Simulation summary

When Zr3S2Se4 in P-3m1, trigonal (+1% biaxial strain in the (0001) plane) is calculated with rVV10+SOC, the lowest zone-center optical phonon frequency (negative if imaginary) is 21.30 1/cm.

When B19 WIr in Pmma (-1.5% biaxial strain in the (100) plane) is calculated with PBEsol, the lowest zone-center optical phonon frequency (negative if imaginary) is 98.47 1/cm.

When intermetallic Zr3Co2In3 in P-62m, hexagonal is calculated with r2SCAN, the lowest zone-center optical phonon frequency (negative if imaginary) is 92.04 1/cm.

We ran HSE06 on Ge2C in I-4m2, tetragonal and found that its lowest zone-center optical phonon frequency (negative if imaginary) is 101.6 1/cm.